Simulation summary

Formula & Symmetry & System & Method & Remark & Result \\
\hline
Ru$_{4}$Al$_{3}$B$_{2}$ & P4/mmm & neutral vacancy on the B sublattice (VB), 36-atom host supercell & r²SCAN+SOC & - & density of states within about 0.4 eV of the Fermi level 0.384 states/eV per atom \\
Cu4Bi4Hf2O8SeS3 & Amm2 & - & SevenNet-l3i5 (machine-learned potential) & - & formation energy -1.4 eV per atom \\
PtGaAl$_{4}$(110) surface & I4$_{1}$/amd & 8.4 Å slab & r²SCAN+SOC & - & surface energy 1.4 J/m² \\
WReSeS$_{3}$ & - & two-dimensional structure & r²SCAN & - & mean distance to the nearest neighbour 2.409 Å; height between the outermost atoms 3.263 Å; lattice constant a 3.182 Å; lattice constant b 5.626 Å; mean distance from S to its 3 nearest neighbours 2.402 Å; mean distance from Se to its 3 nearest neighbours 2.554 Å \\
Sc$_{5}$Pd$_{4}$Ge$_{6}$ & C2/m & neutral vacancy on the Sc sublattice (VSc) (13-fold site), 30-atom host supercell & r²SCAN & - & density of states within about 0.4 eV of the Fermi level 0.399 states/eV per atom \\
CsCl-type rhodium aluminide & - & Mo replacing Al (MoAl), 1/16 substitution & r²SCAN & doubtful & net spin moment of the cell 2.442 μB \\
V$_{4}$MoIr$_{5}$(110) surface & P4/mmm & 5.8 Å slab & r²SCAN & - & density of states within about 0.2 eV of the Fermi level 1.101 states/eV per atom \\
SrRuIrO$_{6}$ & P312 & - & optB86b-vdW & - & largest spin moment on one atom 0.835 μB \\
Fe$_{2}$GaAl & Pm-3m & - & PBEsol+DMFT & - & largest lasting moment of a d shell in the paramagnet 0.832 μB; largest instantaneous moment of a d shell 1.876 μB \\
TiPd$_{5}$Cu$_{2}$(100) surface & I4/mmm & 9.8 Å slab & GGA-PBEsol & - & work function 4.8 eV \\
Ta$_{3}$NbC$_{2}$N$_{2}$ & P3m1 & neutral vacancy on the Nb sublattice (VNb), 32-atom host supercell & rSCAN & - & density of states within about 0.4 eV of the Fermi level 0.460 states/eV per atom \\
fergusonite lutetium niobate & C2/c & - & r²SCAN & - & formation energy -3.5 eV per atom \\
Na$_{2}$CoS$_{2}$ & Ibam & As replacing S (AsS), 1/12 substitution & HISS & - & net spin moment of the cell 17 μB; largest spin moment on one atom 2.507 μB \\
Ti2AlC MAX phase & P63/mmc & Si substituting for C, 1 in 8 & GGA-PBEsol & - & density of states within about 0.4 eV of the Fermi level 0.429 states/eV per atom \\
PbCd$_{2}$SeTe$_{2}$(010) surface & Cm & 6.8 Å slab & HSE & - & electron affinity 3.5 eV \\
RaAl$_{2}$Te$_{4}$ & I422 & K replacing Ra (KRa), 1/4 substitution & HSE & - & computed widest gap near the Fermi level 2.420 eV; computed gap between filled and empty levels 0.000 eV \\